DFT results

| Formula | Case | Method | Remark | Result |
|---|---|---|---|---|
| Si-site Cu at the symmetric tilt grain boundary with (114) boundary plane and [1-10] tilt axis in C11b MoSi$_2$ | replacing Si at the most open boundary site, coverage of one solute atom per 0.81 nm² | r2SCAN | not checked against measurements | segregation energy from a substitutional site in bulk MoSi2 (negative if bound) -0.49 eV |
| substitutional C on an Si site at the coincidence interface between tetragonal MoSi$_2$(110) and Ti(0001) | one solute per 0.71 nm² of interface, lattice-matched at 4:9 surface cells with a 0.1° twist, mismatch strain of 2.8% and 2.5% taken up by Ti | RPBE | not checked against measurements; an idealized interface, with no sites tried inside the Ti; a lower structure may exist; a lower, rearranged form isn't counted; the solute relaxes over 1 Å off that site | segregation energy from a substitutional site in bulk MoSi2 (negative if bound) (most stable site) -2.08 eV |
| substitutional C on an Si site at the coincidence interface between tetragonal MoSi$_2$(110) and O-terminated α-quartz SiO$_2$(0001) | solute on an Si site 1.8 Å from the interface, one per 1.59 nm², 9:7 cell match, 19° rotation, SiO$_2$ strain 4.4% and 4% | r2SCAN | not checked against measurements; an idealized interface, with no sites tried inside the SiO2; the partner has distorted | segregation energy from a substitutional site in bulk MoSi2 (negative if bound) -1.38 eV |
| Mn on Si at the coincident-site interface of tetragonal MoSi$_2$ (110) and β Si$_3$N$_4$ (0001) | interfacial solute density of one atom per 0.53 nm², 3:1 surface cells in coincidence at 29.9°, Si$_3$N$_4$ side strained by 3.1% and 2.8% | PBEsol | not checked against measurements; an idealized interface, with no sites tried inside the Si3N4 | segregation energy from a substitutional site in bulk MoSi2 (negative if bound) (most stable site) -1.36 eV |
| aluminum on Mo sites in the tetragonal MoSi$_2$(110) / Ti-terminated TiN(111) coincidence interface | interfacial solute density of one atom per 0.71 nm², 4:9 surface cells in coincidence at 0.1°, TiN side strained by 0.9% and 0.6% | PBEsol | not checked against measurements; an idealized interface, with no sites tried inside the TiN | segregation energy from a substitutional site in bulk MoSi2 (negative if bound) (most stable site) -2.00 eV |